formula, symmetry, functional, remark, bulk modulus [GPa]
Ti4PtAg, P4/mmm, MACE-MPA-0 (machine-learned potential), -, 140
InGa5As6, P3m1, GFN1-xTB (tight binding), -, 59
Ti2AlSi, P4/mmm, N12, -, 133
Ba5Sb2OTe, P4/mmm, MACE-MPA-0 (machine-learned potential), -, 32
half-Heusler TaIrGe, -, SevenNet-l3i5 (machine-learned potential), -, 179
Na2ZrCl6, R-3, LDA, -, 21
VWRhNi, Pmmm, HSE12, -, 284
Ti6N, Cmmm, PBEsol, -, 130
BeZn4S4Te, R3m, MACE-MPA-0 (machine-learned potential), -, 64
CaMg5P4, P-3m1, PBEsol, -, 62
Nb2CoRh5, I4/mmm, PBEsol, -, 278
MgYCo4, F-43m, PET-OMat-S (machine-learned potential), -, 110
InGa6As5Sb2, Imm2, PBEsol, -, 61
SrSiSO6, P312, PBEsol, -, 143
Ta2CrCu, Fm-3m, PBEsol, -, 221
Mn2FeGe, F-43m, PBEsol, doubtful, 225